First-principles data

Task: estimate the AM05 result for Y2Pt3AlGe4 (space group P-4m2, no. 115).
Answer: density of electronic states g(E) within roughly 0.4 eV on either side of the Fermi level 0.285 states/eV per atom

Q: What does r²SCAN give for a Cd_Al center in TiPtAl (space group P6_3/mmc, no. 194) (sublattice concentration 1/12)?
A: The density of electronic states g(E) within roughly 0.4 eV on either side of the Fermi level is 0.660 states/eV per atom.

Q: What does PBEsol give for a Ti_W^{0} center (next to 8 W) in TiW3 (space group Fm-3m, no. 225) (32-atom supercell)?
A: The density of electronic states g(E) within roughly 0.4 eV on either side of the Fermi level is 0.894 states/eV per atom.

Q: What does r²SCAN give for a Fe_Pt^{0} center (next to 4 Fe, 4 Ni and 4 Pt) in FePt4Ni3 (space group P4mm, no. 99) (32-atom supercell)?
A: The density of electronic states g(E) within roughly 0.4 eV on either side of the Fermi level is 0.841 states/eV per atom, the spin polarisation near the Fermi level is -54.17 %, the net spin magnetization integrated over the cell is 30.86 μ_B and the maximum local spin moment is 3.354 μ_B.